Simulation summary

1. dissociation of adsorbed HCHO into CH2* and O* on Rh(111) bearing 1.3 hexafluoroacetylacetonate per nm², 1.57 nm² cell, hfac: hexafluoroacetylacetonate: rev-vdW-DF2 (remark: this method missed its lab check on clean surfaces' barriers) reaction barrier measured from the adsorbed reactant 1.10 eV, transition-state energy relative to the separately adsorbed products 1.32 eV
2. amorphous In-Ga-Zn-O (In:Ga:Zn = 3:1:1), O atom (neighbours Zn at 2.06 Å (which has 4 O), In at 2.14 Å (6 O), In at 2.20 Å (5 O), In at 2.22 Å (5 O); 2.68 Å from the defect) at an O vacancy (charge +2; the missing O was bonded to 2 In and 2 Zn; nearest metals Zn at 2.2 Å, In at 2.5 Å, Zn at 2.6 Å, In at 2.7 Å and Zn at 3.6 Å): HSE06 ΔSCF on r2SCAN geometries (remark: not checked against measurements; a learned potential made the glass; without the cell's charged background, about 0.2 eV higher per unit of positive charge) O 1s chemical shift in binding energy, referenced to the average of all O sites in the defect-free film 0.55 eV
3. hydroxylated α-cristobalite SiO2(101) (single silanols, 4.9 OH/nm²), band of the symmetric Ru-C stretch of C bonded to O and Ru (one mode per cell) at the reacting site before the step O-Ru(C5H5)(CO)2* + H2O → O-Ru(OH)(CO)2* + CpH (earlier: RuCpEt(CO)2 binds at O-H and loses Et as C2H6), supercell cross-section 1.6 nm²: rev-vdW-DF2 (remark: not checked against measurements; less sure, as it couples to atoms that were held) out-of-plane IR intensity per cell 0.0 km/mol
4. Ba-alloyed rock-salt CaO containing 8 Ba in place of Ca per 16 formula units, space group P1, single quasi-random configuration, relaxed stress-free cell: DFT-PBEsol (remark: not checked against measurements) lowest optical phonon frequency at q = 0 (32-atom cell, no non-analytic correction) 49 cm⁻¹, max. optical phonon freq. at Γ (32-atom cell, no NAC) 442 cm⁻¹
5. the reaction Al(N(CH3)2)3* + ZrCl4* → Al(N(CH3)2)3Cl* + ZrCl3* on Al-terminated D023-ZrAl3(110): harmonic transition-state theory on optB88-vdW//rev-vdW-DF2 (remark: the same calculation in rev-vdW-DF2 missed its lab check on barriers) log10 of the forward rate constant in s⁻¹ at 200 °C, per site at unit coverages -0.6, log10 of the forward rate constant in s⁻¹ at 300 °C, per site at unit coverages 1.9, log10 of the forward rate constant in s⁻¹ at 400 °C, per site at unit coverages 3.7, log10 of the reverse rate constant in s⁻¹ at 300 °C, per site at unit coverages 9.9
6. amorphous In-Ga-Zn-O (In:Ga:Zn = 2:3:1), Ga atom (bonded to 4 O; 3.54 Å from the defect) at an O vacancy holding one H (charge -1; as H on metal; the missing O was bonded to 1 In, 2 Ga and 1 Zn; nearest metals In at 1.6 Å, Ga at 2.0 Å, Ga at 2.1 Å, Zn at 2.7 Å and Ga at 3.5 Å): DFT-r2SCAN (remark: such values missed their lab check; a learned potential made the glass; it may ionize in a larger cell; metals trap two of the electrons, and in HSE06 such forms are almost never as stable as charge +1; the sign means little, as η is near 1) ⁷¹Ga quadrupolar coupling constant C_Q -9.2 MHz, asymmetry parameter η of the electric field gradient tensor 0.99
7. oxygen vacancy with 2 incorporated hydrogen atoms near the interface of amorphous Al2O3 on amorphous SiO2, 1.7 Å deep in a-SiO2, measured from interface 1: HISS (remark: one site in one model; the same calculation in HSE06 missed its lab check) defect level (+2/0) above E_V of a-Al2O3 4.40 eV
8. HfO2 (Pca21), Sr on Hf's site next to Ta on Hf's site, charge -2, spin 1/2, about C1 symmetry, nucleus: Hf with 7 O at 2.04 to 2.24 Å, 3.44 Å from the atom with the most spin: PBEsol on HSE06 geometries (remark: the electron may be partly the host's own) atomic spin population (Voronoi partitioning) 0.014 electrons
9. a regular Al-O bond near the interface of Al2SiO5 on GaN(0001), 1.4 Å into the amorphous Al2SiO5 from interface 1, the Ga face, (0001), of GaN against Al2SiO5, total charge 0, reaction: among the atoms of Al-O + HF, a step that breaks O-H, O-Al, O-Al, Al-F, Al-O and Al-F and forms O-H, Al-O, Al-F and Al-O: r2SCAN+rVV10 (remark: one path at one site in one model; a more direct path may be much lower; an end point may not be fully relaxed; more than one step, with one saddle converged; not checked against measurements) ΔE_TS vs. neutral site + HF(g) 1.08 eV
10. amorphous Ga-Zn oxide (Ga:Zn = 2:1), O atom (neighbours Ga at 1.85 Å (which has 2 O), Zn at 1.96 Å (4 O), Zn at 2.02 Å (4 O); 3.02 Å from the defect) at an O vacancy holding one H (charge 0; as H on metal; the missing O was bonded to 2 Ga and 1 Zn; nearest metals Zn at 1.7 Å, Ga at 2.1 Å, Ga at 2.5 Å, Ga at 3.0 Å and Ga at 3.2 Å): DFT-r2SCAN (remark: not checked against measurements; a learned potential made the glass; it may ionize in a larger cell; this form is never the stable one in HSE06) isotropic ¹⁷O hyperfine constant a_iso -80.0 MHz, oxygen-17 principal hyperfine parameter A of smallest magnitude -65.0 MHz, ¹⁷O hyperfine principal value (intermediate in magnitude) -65.0 MHz, ¹⁷O HFC tensor principal value of greatest magnitude -111 MHz
11. zincblende CdTe, Rh_Cd: r2SCAN+rVV10 with HSE06 band edges lower limit of the stable charge states -1 e
12. amorphous In-Ga-Zn oxide (In:Ga:Zn = 4:1:1), O atom (bonded to 4 In at 2.01 to 2.55 Å), defect-free, quenched sample 7: HSE06 on r2SCAN geometries (remark: such values missed their lab check; a learned potential made the glass) ¹⁷O C_Q 3.91 MHz
13. CH3 adsorbed on Si-terminated tetragonal WSi2(112) precovered with 4.0 N(CH3)2 per nm², 1.24 nm² cell: RPBE//rev-vdW-DF2 (remark: the same calculation in rev-vdW-DF2 missed its lab check on clean surfaces) binding energy to the surface (negative if bound) -1.91 eV, change in adsorbate binding energy from the clean surface (positive = weakened, negative = strengthened) 0.63 eV
14. β-N4Si3, Rh_i, charge +2, spin 1/2, about Ci symmetry, nucleus: Si with 4 N at 1.72 to 1.80 Å, 3.45 Å from the atom with the most spin, mean of 2 alike: r2SCAN on HSE06 geometries atomic spin population (Voronoi partitioning) 0.000 electrons
15. α-Al2O3, Ta_i, charge +1, spin 1, about S6 symmetry, nucleus: Al with 6 O at 1.82 to 2.01 Å, 2.87 Å from the atom with the most spin, mean of 6 alike: DFT-HSE06 (remark: the sign means little, as η is near 1) quadrupole coupling constant C_Q(²⁷Al) 3.27 MHz, η_Q 0.96
16. amorphous oxide of In and Ga in the atomic ratio 1:2, O atom (bonded to 2 In and 2 Ga at 1.91 to 2.48 Å), defect-free, melt-quenched sample 7: HSE06 on r2SCAN geometries (remark: such values missed their lab check; a learned potential made the glass) ¹⁷O C_Q 3.31 MHz
17. the gas-phase dissociation Se(NHMe)(NEtMe)⁺ → Se(NHMe)⁺ + NEtMe: ωB97M-V//ωB97X-D3(BJ) (remark: not checked against measurements; the ion is at best metastable) energy of dissociation at 0 K 2.68 eV
18. clean (101) facet of anatase-phase TiO2, ordered monolayer of the phosphonic acid C12H24F3O3P (R-PO(OH)2 → RPO3H* + H*, R = 12,12,12-trifluorododecyl, H* on a surface anion), Γ = 3.88 molecules nm⁻², 3/cell: BEEF-vdW on rev-vdW-DF2 geometries (remark: not checked against measurements; protons moved, so the layer isn't quite the equation's product) SAM formation energy per molecule vs the unfunctionalized surface and gas-phase precursor (negative if exothermic) -2.35 eV
19. rupture of the Si–Si bond in SiH2F-SiH3 (a cluster representing silicon) by hydrolysis in aqueous medium with H3PO4 as promoter, 3 additional explicit water molecules, 1 M etchant, associative mechanism: PBE0-D3(BJ)/SMD//B3LYP-D4 (remark: this method missed its lab check; in ωB97M-V/SMD it lies below a neighboring minimum, so is no barrier from that side) free energy of the third transition state (2 hydrogen transfers) relative to the isolated reactants at 25 °C 84.0 kJ/mol
20. zircon-type O4SiZr, Mo_Si: r2SCAN with HSE06 band edges highest stable charge state 2 e
21. gas-phase dissociative ionization e⁻ + In(NMe2)3 → In(NMe2)2 + NMe2⁺ (rearranged) + 2 e⁻: B2GP-PLYP-D3(BJ)//ωB97X-D3(BJ) (remark: not checked against measurements) minimum energy thermochemically required for the reaction at 0 K 8.07 eV
22. gaseous AsMe2(OiPr), name: isopropoxydimethylarsine: binary-encounter-Bethe (BEB) theory on G0W0 levels//ωB97X-D3(BJ) (remark: not checked against measurements) electron kinetic energy at the ionisation cross-section peak (E_peak) 72 eV
23. 3R-MoS2, Br_S, 3a site, CN = 3 (Mo), d_avg = 2.40 Å: DD-RSH-CAM (remark: a charge may not be stable; this method missed its lab check) lower limit of the stable charge states -1 e
24. amorphous In-Ga-Zn-O (In:Ga:Zn = 10:1:1), O atom (neighbours In at 2.09 Å (which has 5 O), In at 2.18 Å (5 O), In at 2.25 Å (5 O), In at 2.35 Å (5 O); 2.8 Å from the defect) at interstitial H (charge -1; as H on metal; nearest metals In at 1.9 Å, In at 2.2 Å, Ga at 2.9 Å, Zn at 2.9 Å and In at 3.1 Å): r2SCAN ΔSCF (remark: not checked against measurements; a learned potential made the glass; usually not the lowest form at this charge; without the cell's charged background, about 0.2 eV higher per unit of positive charge) O 1s chemical shift in binding energy, referenced to the average of all O sites in the defect-free film 0.10 eV
25. clean Ru(0001), ordered monolayer of the phosphonic acid C7H9O3P (R-PO(OH)2 → RPO3H* + ½ H2, R = benzyl), Γ = 3.97 molecules nm⁻², 2/cell: optB88-vdW on rev-vdW-DF2 geometries (remark: not checked against measurements) SAM formation energy per molecule vs the unfunctionalized surface and gas-phase precursor (negative if exothermic) -2.70 eV
26. supported In_6 cluster on bare TiC(100), unreacted with the surface: r2SCAN+rVV10 (remark: this method missed its lab check; a larger cell may hold a lower, longer shape) E(heaped or upright) − E(flat-lying) 0.27 eV
27. bilayer of BiTeI (Te-Bi-I from the bottom) in AbC BcA stacking, stacking sequence read from the bottom up, capital letters denote anions: optB86b-vdW (remark: not checked against measurements) energy of the valence band top measured from the vacuum level above -6.018 eV, conduction band edge with respect to the vacuum level above the slab -4.791 eV
28. perfect crystal of L12 Al3Sc, mode I loading normal to (111) at 0 K, fixed cross-section, no shear, slip suppressed by the minimum cell size, tension positive: RPBE σ_n at ε = 18% 13.5 GPa, σ_n at ε = 21% 13.8 GPa, σ_n at ε = 21.75% 13.8 GPa, σ_n at ε = 22.5% 13.8 GPa, σ_n at ε = 24% 13.7 GPa, σ_n at ε = 27% 13.5 GPa
29. solid Sc(thd)3, disordered molecular crystal modeled as ordered, space group C2/c, 4 formula units in the primitive cell: rev-vdW-DF2 (remark: this method missed its lab check on differences between like compounds; melting and decomposition are ignored; this method overstates metal-organics' vapor pressures, on average over tenfold; this functional's sublimation energies depend on the pseudopotentials) common logarithm of the equilibrium vapor pressure in Pa at 25 °C -6.5, common logarithm of the equilibrium vapor pressure in Pa at 125 °C 0.3, common logarithm of the equilibrium vapor pressure in Pa at 175 °C 2.5, common logarithm of the equilibrium vapor pressure in Pa at 225 °C 4.3, subl. temp. (VP = 1 mmHg) 439 K
30. zincblende SeZn (F-43m, No. 216), Li_Zn, charge -1, atom: Zn with 4 Se at 2.41 to 2.47 Å, 4.0 Å from the defect: PBEsol ΔSCF on r2SCAN geometries (remark: such values missed their lab check, which had only other elements) ΔE_B(Zn 2p) relative to the perfect crystal -0.36 eV
31. substitutional H at the Ti site 3.1 Å below the Si/Ti-terminated TiSi(210) surface, axes b < c < a, H sits at the side of the vacancy, whose formation is included: BEEF-vdW on rescaled rev-vdW-DF2 geometries (remark: the same calculation in rev-vdW-DF2 missed its lab check on pure metals) substitution energy E_sub, H on Ti site, μ_H = ½ μ(H2, gas), μ_Ti = μ(bulk Ti) 3.25 eV, E_seg (vs. equivalent site 5.1 Å deep, negative when this site is preferred) -0.19 eV
32. gas-phase oxidative addition Ru(acac)2(CO) + N2H4 → Ru(acac)2(NH2)2(CO), acac: acetylacetonate: ωB97X-D3(BJ) atomic charge of Ru in the first reactant from Hirshfeld population analysis 0.49 e, N-N bond length (reacting bond, second reactant) 1.42 Å, Mayer bond order of the reactive nitrogen–nitrogen bond in reactant 2 1.08, second reactant's Hirshfeld charge on the reaction-site nitrogen atom -0.23 e